cubic boron nitride, H interstitial complexed with a C-on-B substitution (H_i–C_B), charge +1, spin 1/2, about C3v symmetry, nucleus: N with 1 H at 1.04 Å and 3 B at 1.53 Å, 2.31 Å from the atom with the most spin; PBEsol on HSE06 geometries; isotropic hyperfine parameter A_iso of ¹⁴N: 30.1 MHz; ¹⁴N anisotropic hyperfine constant b (A∥ = a + 2b): 12.7 MHz; ¹⁴N nuclear quadrupole coupling constant: 0.65 MHz; Voronoi spin population of the atom: 0.179 electrons